DFT results

LDA run on AuAg (#187) finished: theoretical band-gap energy = 0.0 eV